First-principles data

tetragonal RhIr4 (I4/m) / r2SCAN / TDDFT absorption depth at 30.4 nm: 12.5 nm / TDDFT absorption depth at 58.4 nm: 3.5 nm / R(30.4 nm) from TDDFT: 2.94 % / R(58.4 nm) from TDDFT: 30.4 %